Computed values

ReSSe in P-3m1, No. 164 by LDA => mean density of states in a window of roughly ±0.2 eV centred on EF 0.720 states/eV per atom
Be2TiScSi2 in P-3m1, No. 164, P = 4 GPa by SCAN => mean density of states in a window of roughly ±0.2 eV centred on EF 0.335 states/eV per atom
TaMoS3Se in P3m1, +3% biaxial strain in the (0001) plane by rev-vdW-DF2 => mean density of states in a window of roughly ±0.2 eV centred on EF 0.441 states/eV per atom, strain energy per atom 25.95 meV/atom, mean in-plane stress σ∥ (positive = tensile) 6.733 GPa
CsCl-type lithium auride in Pm-3m, No. 221, +3.6% shear deformation between [001] and [110] by r2SCAN => mean density of states in a window of roughly ±0.2 eV centred on EF 0.218 states/eV per atom, Fermi-surface average of vF 11.87 10⁵ m/s, strain energy per atom 2.598 meV/atom, shear stress 1.542 GPa